r2SCAN+rVV10 predicts that PtS3Se3Zr2 (P3m1) has a heat of formation of -1.30 eV per atom.
r2SCAN+D3(BJ) predicts that BrCl2In (Cm) has a heat of formation of -1.37 eV per atom.
PET-OMat-S (machine-learned potential) predicts that Cu2NiPt (P4/mmm) has a heat of formation of -0.07 eV per atom.
r²SCAN predicts that Pb2SSe2Zn (P3m1) has a heat of formation of -0.57 eV per atom.
GGA-PBEsol gives As5Ga4In (I-4) a heat of formation of -0.29 eV per atom.
PET-OMat-S (machine-learned potential) gives Cs2Li3NaRb2S4 (Fmm2) a heat of formation of -1.15 eV per atom.
mBEEF gives GdMoN3 (Cmcm) (remark: doubtful: it includes the strain energy of another functional's geometry) a heat of formation of -0.99 eV per atom.
r²SCAN predicts that Ca2ZrPbO6 (R3) has a heat of formation of -2.76 eV per atom.